Crystal & Space group & Method & Calculated bandgap [eV] \\
\hline
Pb$_{18}$PtZr$_{5}$Ti$_{12}$O$_{54}$ & Pm & HSE06 hybrid DFT & 3.4 \\